DFT results

Q: What does r²SCAN give for B-for-Si substitution at the B20 CoSi(001)//O-terminated α-quartz SiO₂(0001) coincidence interface (solute occupying an Si site 0.6 Å from the interface plane, one per 1.54 nm², surface cells matched 8:7, rotated by 0°, SiO₂ strained 2.9% and 1.8%) (remark: not checked against measurements; an idealized interface, with no sites tried inside the SiO2; the partner has distorted; the host has moments that may be an artifact; the interface was relaxed in a higher electronic state)?
A: The segregation energy from substitutional solution in the CoSi bulk (negative when the solute is bound) is -0.93 eV.

Q: What does r²SCAN give for substitutional Al on Si sites at the CoSi(001)/TiN(111) interface (B20 CoSi, Ti-terminated TiN) (substituting on the most compressed Si site, one solute atom per 1.15 nm², matched at 6:15 surface cells, rotated by 0°, TiN strained by 1.5% and -2.4%) (remark: not checked against measurements; an idealized interface, with no sites tried inside the TiN; the host has moments that may be an artifact; the interface was relaxed in a higher electronic state)?
A: The segregation energy from substitutional solution in the CoSi bulk (negative when the solute is bound) is 0.09 eV.